Relaxed structures from a DFT study of the gas-phase abstraction Pt(acac)2 + CH3 → Pt(CH3C(O)CHC(CH2)O)(acac) + CH4; acac: acetylacetonate

They can include metastable forms and fragments. Learned potentials proposed many of the starting structures.

The reactants' complex (11 C, 17 H, 4 O and 1 Pt atoms, doublet), relaxed in ωB97X-D3(BJ):
33
pbc="F F F"
Pt -0.343 0.17 -0.361
C 2.084 3.422 0.912
H 2.76 4.104 0.379
H 2.649 2.878 1.685
H 1.302 4.003 1.423
C 1.436 2.419 -0.008
O 0.608 1.645 0.574
C 1.775 2.401 -1.372
H 2.499 3.142 -1.709
C 1.266 1.522 -2.343
C 1.722 1.647 -3.776
H 2.451 2.456 -3.913
H 0.846 1.831 -4.416
H 2.166 0.692 -4.096
O 0.425 0.584 -2.149
C -2.234 -1.416 3.101
H -1.318 -1.569 3.692
H -2.705 -0.488 3.457
H -2.917 -2.261 3.26
C -1.848 -1.252 1.652
O -1.101 -0.245 1.429
C -2.309 -2.175 0.697
H -2.953 -2.976 1.057
C -2.025 -2.156 -0.679
C -2.625 -3.209 -1.579
H -3.234 -2.714 -2.351
H -1.814 -3.745 -2.095
H -3.246 -3.925 -1.027
O -1.286 -1.317 -1.289
C 1.992 -0.87 2.468
H 1.341 -0.007 2.62
H 1.906 -1.436 1.538
H 2.731 -1.157 3.218
